With DFT-r2SCAN, we obtain for orthorhombic ordered AlP0.75As0.25 in Amm2, No. 38 ((010) in-plane biaxial strain of -4.5%) a theoretical band gap of 0.88 eV.
Calculations on tetragonal Rh2PtAl3 in P4/mmm, No. 123 (lattice parameters set to Rh2CuAl3 values) with DFT-r2SCAN yield a resistivity times mean free path, ρλ (along c) of 8.596 10⁻¹⁶ Ω m².
Calculations on tetragonal AgMgZnGaS4 in I-4, No. 82 with SevenNet-0 (machine-learned potential) yield a volume of 21.9 Å³/atom.
With GW (G0W0 from PBE), we obtain for half-Heusler ScAuSn in F-43m (at 3 GPa) a theoretical band gap of 0.18 eV.
Calculations on tetragonal NaZn2AlS4 in I-42m, No. 121 with DFT-HSE06 (remark: without LO-TO splitting) yield a highest zone-center phonon frequency of 445 cm-1.
Calculations on tetragonal Cs2PbBr2ClI in I4mm, No. 107 with DFT-HSE06 yield a theoretical band gap of 2.87 eV.
With DFT-HSE06, we obtain for NiIn2 in Fm-3m (remark: without LO-TO splitting) a highest zone-center phonon frequency of 178 cm-1.
With DFT-r2SCAN, we obtain for tetragonal Mg2ScAu in P4mm, No. 99 a resistivity times mean free path, ρλ (along c) of 13.63 10⁻¹⁶ Ω m².